DFT results

With r2SCAN+rVV10, we obtain for dichlorobis(cyclopentadienyl)hafnium adsorbed on a full inhibitor layer of bis(dimethylamino)dimethylsilane (bound by SiMe2(NMe2)2 → SiC6H17N2* + ½ H2; 1.9 per nm²) on bare Ru(0001) (1.57 nm² cell) a d(Cl_mol···H_inh), shortest of 2.76 Å, a Δz of the precursor's Hf from the undisturbed layer's top heavy atom, positive above it of 2.0 Å and a Bader charge of the adsorbate of -0.03 e.
With CCSD(T)//PBE0-D3(BJ), we obtain for the gas-phase reaction Si(iPr)(NMe2)3 → Si(NMe2)3 + iPr a ΔH_diss(298 K) of the bond of 357.5 kJ/mol.
Calculations on Al(CH3CH(CH2)CH3)3 adsorbed on Al-terminated θ-CuAl2(001) precovered with 1.6 dmap per nm² (1.83 nm² cell, dmap: 1-dimethylamino-2-propoxide) with rev-vdW-DF2 (remark: an adsorbed state may be short-lived; only a state on top of the layer, and a chemisorbed one may have been missed; it may split as it lands) yield a largest Al-C bond length inside the adsorbate of 2.00 Å and a longest intra-adsorbate C-C bond length of 1.54 Å.
Calculations on gaseous CoF4 (name: cobalt tetrafluoride) with B2GP-PLYP-D3(BJ)//ωB97X-D3(BJ) (remark: not checked against measurements; the double hybrid and the other functionals disagree; a ground state's spin is unsure) yield an adiabatic ionisation energy of 15.19 eV.
Calculations on CH4* on γ-TiAl(110) with Al termination with detailed balance with unit sticking on rev-vdW-DF2 (remark: this method missed its lab check on binding energies) yield a lg(k_des/s⁻¹) at T = 200 °C of 11.6, a lg(k_des/s⁻¹) at T = 300 °C of 11.6 and a lg(k_des/s⁻¹) at T = 400 °C of 11.5.
Calculations on SrTiO3 (perovskite, 8 f.u.) with 1 La-for-Sr and 1 Li-for-Sr substitutions (lowest arrangement found, stress-free, space group Amm2) with r2SCAN+rVV10 (remark: not checked against measurements) yield a theoretical band gap of 2.58 eV.
With r2SCAN+rVV10, we obtain for a Hf atom (in C6H18HfN3; bonded to 3 N, and to 2 O of the surface) of the adsorbed product of the step Hf(NMe2)4 → Hf(NMe2)3* + NMe2* on bare (10-10) facet of hexagonal wurtzite ZnO (surface coverage 0.75 nm⁻²) (remark: the product may have lower forms) a length of the shortest hafnium–nitrogen bond of 2.04 Å, a largest bonded Hf–N distance of 2.23 Å, a shortest Hf–O bond length to the surface of 2.03 Å, a longest adsorbate–surface Hf–O bond of 2.11 Å and a z − z(top heavy atom of the adsorbate-free surface) of 1.6 Å.
Calculations on SiHCH3 adspecies on the Si termination of NbSi2(10-12) with RPBE//rev-vdW-DF2 (remark: the same calculation in rev-vdW-DF2 missed its lab check) yield a formation energy E_f with respect to gaseous CH4, SiH4 and H2 of -0.09 eV.
With HSE06 on r2SCAN geometries, we obtain for an In atom (bonded to 6 O; 3.63 Å from the defect) at interstitial H (charge -1; as H on metal; nearest metals Zn at 1.6 Å, Ga at 1.8 Å, In at 3.0 Å, Zn at 3.5 Å and In at 3.5 Å) in amorphous In-Ga-Zn oxide (In:Ga:Zn = 2:1:2) (remark: such values missed their lab check, which had only other elements; a learned potential made the glass; usually not the lowest form at this charge; includes a lasting rearrangement of the glass; the sign means little, as η is near 1) a quadrupole coupling constant C_Q of ¹¹⁵In of 162 MHz.
Calculations on the reaction CH2C* → CH2* + C* on Ni(111) with harmonic transition-state theory on r2SCAN+rVV10//rev-vdW-DF2 (remark: the same calculation in rev-vdW-DF2 missed its lab check on barriers) yield a lg(k_fwd/s⁻¹) at 200 °C of -3.9, a lg(k_fwd/s⁻¹) at 300 °C of -1.0, a lg(k_fwd/s⁻¹) at 400 °C of 1.1 and a log10 kb (s⁻¹ per site, unit coverages) at 300 °C of 5.7.
Calculations on Mg in place of Zn paired with Mg in place of Zn at the 180° domain wall on (21-30) in wurtzite ZnO (an IDB* with a kink every 2½ cells, whose step moves those kinks, charge 0, defect at (0.333, 0.667, 0) and (-0.333, 0.333, -0.5) of the non-polar parent's cell, one defect per 89 Å² of wall) with LDA on r2SCAN+rVV10 geometries (remark: not checked against measurements) yield an Ea for domain-wall motion past the defect (overall, easy direction) of 0.551 eV, an overall DW propagation barrier across the defect site (harder direction) of 0.552 eV and a total barrier to moving the same area of domain wall with no defect present of 0.524 eV.
Calculations on the nearest metal to an H on metal at interstitial H (charge -1) in amorphous InGaZnO4 (cooled at 270 K/ps) with r2SCAN ΔSCF (remark: not checked against measurements; a learned potential made the glass; some sites include a lasting rearrangement of the glass; most sites probably have a lower form) yield a 1σ scatter in ΔEB(Ga 2p) over 12 sites where the atom is Ga of 0.22 eV and a 1σ scatter in ΔEB(In 3d) over 6 sites where the atom is In of 0.31 eV.
Calculations on one impact of a neutral 25 eV Ar atom on free sheet of graphene (incident along the normal, on a line that passes 1.10 Å from C at the top and 1.11 Å from C at the top, slab at 0 K) with r2SCAN molecular dynamics (remark: not checked against measurements; one trajectory, not a mean) yield an Ar kinetic energy after reflection of 1.60 eV, a reflected Ar energy as a percentage of its incident energy of 6.4 %, an angle of emergence of the backscattered Ar from the normal of 11 deg and an angle between the incoming and outgoing velocity vectors of the reflected argon of 169 deg.
Calculations on a Zn atom (bonded to 4 O; 3.95 Å from the defect) at an O vacancy holding one H (charge +1; as H on metal; the missing O was bonded to 4 Zn; nearest metals Zn at 2.0 Å, Zn at 2.1 Å, Zn at 2.2 Å, Zn at 2.6 Å and Zn at 3.6 Å) in amorphous oxide of In and Zn in the atomic ratio 1:5 with HSE06 on r2SCAN geometries (remark: such values missed their lab check; a learned potential made the glass; includes a lasting rearrangement of the glass) yield a ⁶⁷Zn quadrupole coupling constant (C_Q) of -22.2 MHz.
Calculations on the third intermediate in the aqueous cleavage of the Si-O bond of Si(OSi(OH)3)2F-OSi(OH)3 (a cluster model of SiO2) by water (helped by H3PO4) (3 further explicit waters, etchant at 1 mol/L, associative path; at this point: adduct) with B3LYP-D4/C-PCM yield a Si(central)–O(leaving) bond length of 1.980 Å.
With LDA on r2SCAN geometries, we obtain for the twin lamella three spacings thick on (111) in Ag in Fm-3m (both faces together) (remark: not checked against measurements) a fault energy per unit area of 29.1 mJ/m².
Calculations on cobalt in an interstitial position in m-HfO2 (spin magnetic moments of 2 and 1 μB in charge states +1 and 0, respectively, metastable in charge state 0) with r²SCAN (remark: the host also self-traps holes; such values missed their lab check) yield an emission linewidth at 0 K for hole capture by the 0 charge state of 0.43 eV.
With r2SCAN with HSE06 band edges, we obtain for substitutional carbon on the titanium site in anatase (TiO2) (growth conditions chosen to minimise the dopant's formation energy, chemical potentials of -1.89 eV (C) and -7.8 eV (Ti) referenced to the elements) (remark: not checked against measurements) a defect formation energy of the +4 charge state for EF at the valence band edge of -2.58 eV, a defect formation energy of the +3 charge state for EF at the valence band edge of -1.83 eV, a defect formation energy of the +1 charge state for EF at the valence band edge of 1.07 eV, a defect formation energy of the 0 charge state for EF at the valence band edge of 1.92 eV and an energy of defect formation with the Fermi level at the gap centre of 1.92 eV.
Calculations on the aqueous conversion of [Co(CH2N5)2(H2O)4] (octahedral, quartet, ligand bound by 2 ring N) to [Co(CH2N5)2(H2O)3] (trigonal bipyramidal, quartet, ligand bound by 2 ring N) (balanced by liquid water; ligand, in any protonation state: 5-aminotetrazolate) with r2SCAN-D4/SMD//B3LYP-D4 with no outer waters (remark: not checked against measurements) yield a standard Gibbs energy change at 25 °C of 12.9 kJ/mol.
Calculations on an In atom (bonded to 5 O at 2.07 to 2.18 Å) in amorphous InGaZnO_x (In/Ga/Zn molar ratio 5/1/6) (sample 4, generated by quenching, no defect introduced) with LAK on r2SCAN geometries (remark: such values missed their lab check, which had only other elements; a learned potential made the glass) yield a quadrupole coupling constant C_Q of ¹¹⁵In of 226 MHz.
With ωB97M-V//ωB97X-D3(BJ), we obtain for the gas-phase dissociation SiEtF⁺ → SiEt + F⁺ (remark: not checked against measurements) a dissociation energy D_0 of 15.28 eV.
Calculations on substitutional zinc on the aluminum site in wurtzite AlN (q = -1, defect density 1×10²⁰ cm⁻³, without phonon-carrier scattering, orientational average) with r2SCAN + T-matrix and Boltzmann transport (remark: this method missed its lab check on dopants that give free carriers; the defect's scattering is probably a little low) yield a κph at room temperature for a 20 nm phonon-boundary scattering length of 29.1 W m-1 K-1, a κph at room temperature for a 100 nm phonon-boundary scattering length of 61.0 W m-1 K-1 and a κph at room temperature for a 1000 nm phonon-boundary scattering length of 102 W m-1 K-1.
Calculations on the Al(C2H5)2* + TaBr5* → Al(C2H5)2Br* + TaBr4* step on the (110) surface of Al3Ta with Al termination with harmonic transition-state theory on r2SCAN+rVV10//rev-vdW-DF2 (remark: the same calculation in rev-vdW-DF2 missed its lab check on barriers; a lower minimum lies just before the saddle) yield a log10 of the forward rate constant in s⁻¹ at 200 °C, per site at unit coverages of 11.3, a log10 of the forward rate constant in s⁻¹ at 300 °C, per site at unit coverages of 11.3 and a log10 of the forward rate constant in s⁻¹ at 400 °C, per site at unit coverages of 11.3.
With scalar-relativistic Hartree-Fock, we obtain for a free pair of neutral rhodium and rhenium atoms (lowest state found, impact parameter b = 0, vs. Ecm) (remark: not checked against measurements; lacks spin-orbit coupling, which matters here) a closest-approach distance at 3 eV of 2.040 Å, a closest-approach distance at 10 eV of 1.697 Å, a closest-approach distance at 30 eV of 1.428 Å and a closest-approach distance at 100 eV of 1.176 Å.